Computed values

crystal & space group & case & theory & remark & result \\
\hline
Au$_{12}$CuIn$_3$ & Amm2 & neutral $\mathrm{V_{In}}$ (site 2 of 2), 32-atom simulation cell & r2SCAN+D3(BJ)-ATM & - & average DOS within approximately ±0.4 eV of the Fermi level 0.301 states/eV per atom \\
Fe$_4$RhPt & P2/m & - & r2SCAN meta-GGA & - & average DOS within approximately ±0.4 eV of the Fermi level 0.657 states/eV per atom; degree of spin polarisation around E$_F$ -63.04 %; largest on-site spin moment 3.070 μB \\
hexagonal Pd$_2$Ge & P$\bar{6}$2m & $\mathrm{Ag_{Pd}}$ (11-fold site), 5.56% Ag-doped & HSE06 hybrid DFT & - & average DOS within approximately ±0.4 eV of the Fermi level 0.153 states/eV per atom \\
BaNi4O8 & R-3m & W substituting for Ni (site 1 of 2), 25% W & MS1 & doubtful: the average over energy may be far from the value at the Fermi level itself, and can even change the other way & average DOS within approximately ±0.4 eV of the Fermi level 0.217 states/eV per atom; degree of spin polarisation around E$_F$ 99.89 % \\
Nb$_3$Au$_2$ & I4/mmm & - & HSE12 & - & average DOS within approximately ±0.4 eV of the Fermi level 0.451 states/eV per atom \\
Ti2Pd3In & P-3m1 & - & r2SCAN meta-GGA & - & average DOS within approximately ±0.4 eV of the Fermi level 0.856 states/eV per atom \\
Hf5Co2Au & I4/mcm & - & vdW-DF-cx & - & average DOS within approximately ±0.4 eV of the Fermi level 1.012 states/eV per atom \\
ScSnO$_2$ & R$\bar{3}$m & - & GAM & - & average DOS within approximately ±0.4 eV of the Fermi level 0.126 states/eV per atom \\